rev-vdW-DF2//r2SCAN+rVV10 run on OH-terminated α-cristobalite SiO2(101) (4.9 single silanols/nm²), etch step (*O)3Si(OH) + HCl(g) + H2O(g) → (*O)3SiCl + H2O(g) + H2O(g) (HCl replacing OH, with H2O as the proton's relay), 1.63 nm^2 surface supercell (remark: not checked against measurements; a proton is already shared or passed in the adsorbed state) finished: co-adsorption energy of both molecules before reaction (negative if bound) = -1.28 eV
rev-vdW-DF2//r2SCAN+rVV10 run on Si3N4(0001) (β phase) covered by NH2 at 6.0 per nm² and NH at 6.0 per nm², etch step (*N)2Si(OH)2 + H2O(g) + NH3(g) → (*N)Si(OH)3 + *NH + NH3(g) (H2O breaking the Si-N back bond, with NH3 as the proton's relay; once the site has reacted with 1 H2O; the site also has a dative bond to *NH2), 1.50 nm^2 surface supercell (remark: not checked against measurements) finished: co-adsorption energy of both molecules before reaction (negative if bound) = -0.91 eV